{"formula": "YSc2N3", "sg": "#59", "case": "Al incorporated on the Sc sublattice (site 1 of 2), site fraction 1/8", "xc": "HSE06", "remark": "doubtful: it includes the strain energy of another functional's geometry", "substitutional energy [eV]": 2.68}
{"formula": "WTiO4", "sg": "#4", "case": "(001) facet, 5.1 Å thick film", "xc": "r2SCAN", "conduction band minimum below the vacuum level [eV]": 5.73}
{"formula": "KRbCoF6", "sg": "F-43m", "xc": "PBEsol+SOC", "DOS near E_F (about ±0.4 eV) [states/eV per atom]": 0.476, "maximum site-projected spin moment [μB]": 0.808, "largest orbital moment magnitude on any atom [μB]": 0.225}
{"formula": "CsScS2", "sg": "#160", "case": "(11-20) facet, 13.4 Å thick film", "xc": "r2SCAN+rVV10+SOC", "IP [eV]": 4.10}
{"formula": "MgCu5", "sg": "#12", "case": "(100) facet, 7.8 Å thick film", "xc": "WC", "DOS near E_F (about ±0.2 eV) [states/eV per atom]": 0.309}
{"formula": "ordered Pt3Si0.25Ge0.75", "sg": "#8", "xc": "r2SCAN", "average distance d_avg from Si to the 6 nearest atoms [Å]": 2.446, "average distance d_avg from Ge to the 6 nearest atoms [Å]": 2.514}
{"formula": "TaCoSi", "sg": "#216", "case": "Hf incorporated on the Ta sublattice, site fraction 1/8", "xc": "r2SCAN", "substitutional energy [eV]": 0.40}
{"formula": "ScNi5Al4", "sg": "#123", "xc": "LDA", "DOS near E_F (about ±0.2 eV) [states/eV per atom]": 0.496}
{"formula": "melilite-type Sr2MnGe2OS6", "case": "In incorporated on the Ge sublattice, site fraction 1/8", "xc": "r2SCAN+rVV10", "remark": "not the ground state", "net spin magnetisation per cell [μB]": 19, "maximum site-projected spin moment [μB]": 4.238}
{"formula": "TiMnTe4", "sg": "#164", "case": "Nb incorporated on the Ti sublattice, site fraction 1/4", "xc": "HSEsol", "maximum site-projected spin moment [μB]": 3.942}
{"formula": "MgCd2Te3", "sg": "#156", "xc": "r2SCAN+D3(BJ)-ATM", "calculated widest band gap in the vicinity of the Fermi level [eV]": 1.536, "calculated HOMO-LUMO energy gap ΔE_HL [eV]": 1.536}
{"formula": "V4AlSe8", "sg": "#216", "case": "Sn incorporated on the vanadium sublattice, site fraction 1/8", "xc": "r2SCAN", "remark": "doubtful: the cells may be in different spin or electronic states, so their differences needn't come from the stated change", "DOS near E_F (about ±0.4 eV) [states/eV per atom]": 0.231, "spin polarization near E_F [%]": 88.59, "net spin magnetisation per cell [μB]": 13, "maximum site-projected spin moment [μB]": 1.924}
{"formula": "BaMg2Si2", "sg": "#139", "case": "Li incorporated on the Mg sublattice, site fraction 1/10", "xc": "PBEsol", "substitutional energy [eV]": -0.03}
{"formula": "Sc2Zn2O5", "sg": "#160", "xc": "HSE06", "calculated widest band gap in the vicinity of the Fermi level [eV]": 4.253, "calculated HOMO-LUMO energy gap ΔE_HL [eV]": 4.253}
{"formula": "Sr3Rh4Zn2", "sg": "C2/m", "case": "(110) surface, 8.0 Å film", "xc": "MS-PBEl", "work function φ [eV]": 2.82}
{"formula": "SrN", "sg": "C2/m", "case": "(001) surface, 13.3 Å film", "xc": "r2SCAN", "average nearest-neighbor distance [Å]": 2.192, "film thickness (nucleus to nucleus) [Å]": 11.77, "shortest interatomic distance d_min [Å]": 1.213}
{"formula": "Rh5Pt3", "sg": "#123", "case": "(110) facet, 5.7 Å thick film", "xc": "PBEsol", "E_surf [J/m^2]": 2.56}
{"formula": "ordered ZnS0.4Se0.2Te0.4", "sg": "#8", "case": "(010) facet, 6.0 Å thick film", "xc": "HSE12", "remark": "doubtful: the step to a band edge, which was taken from another method's bands, may not hold here", "calculated E_gap [eV]": 3.11}
{"formula": "Pt2GeSi2", "sg": "#11", "xc": "r2SCAN-L", "DOS near E_F (about ±0.2 eV) [states/eV per atom]": 0.319}
{"formula": "β-cobalt pyrophosphate", "case": "(110) facet, 15.0 Å thick film", "xc": "HSE06", "IP [eV]": 7.73}
{"formula": "CdHg2Zn2S5", "sg": "R3m", "case": "Bi substituting for Cd, 1 in 4", "xc": "LDA", "remark": "doubtful", "substitutional energy [eV]": 2.28}
{"formula": "SrCo2Ga2", "sg": "#139", "xc": "PBEsol", "volume per atom [A^3/atom]": 17.3}
{"formula": "TaRhNiCu", "sg": "#119", "xc": "SevenNet-l3i5 (machine-learned potential)", "volume per atom [A^3/atom]": 13.8}
{"formula": "La2RuAgC", "sg": "#123", "case": "Cd incorporated on the Ag sublattice, site fraction 1/6", "xc": "r2SCAN", "unit-cell edge length a [Å]": 5.362, "unit-cell edge length c [Å]": 3.908, "mean dopant-site bond length (CN = 8) [Å]": 3.354, "volumetric strain based on volume per atom [%]": 0.403}